Calculated properties

## amorphous-phase InGaZnO$_4$, In atom (bonded to 5 O; 2.88 Å from the defect) at an O vacancy (charge +2; the missing O was bonded to 3 In and 1 Zn; nearest metals In at 2.1 Å, Zn at 2.2 Å, In at 2.4 Å, In at 2.9 Å and Ga at 3.0 Å)
DFT-r2SCAN results
remark: not checked against measurements; a learned potential made the glass; without the cell's charged background, about 0.2 eV higher per unit of positive charge; with the core hole its sign may differ
In 1s binding energy shift without final-state effects, relative to the In average in the defect-free film: 0.51 eV
initial-state In 1s core-level shift (CLS) from the same atom's binding energy in the pristine structure: 0.23 eV